Calculated properties

compound & space group & case & functional & result \\
\hline
Mg$_{2}$LaTaO$_{6}$ & R-3, rhombohedral & +2% (0001) biaxial strain & MS2 & conduction-band effective mass 0.86 m₀ \\
ordered PtGe$_{0.25}$Si$_{0.75}$ & Pm, monoclinic & - & PBE & cell volume per atom 15.9 Å^3/atom \\
SnZnSSe & - & isolated sheet, uniaxially strained in-plane by -2%, normal to a shortest lattice vector & PBEsol & in-plane transverse strain 0.568 % \\
GeSi7 & R3m & +1.6% biaxial strain in the (0001) plane, other dimensions held & PBEsol & hole effective mass m$_{h}$* harmonically averaged over directions 0.207 m₀; strain energy E$_{s}$ 7.210 meV per atom; average in-plane stress (tensile positive) 3.426 GPa \\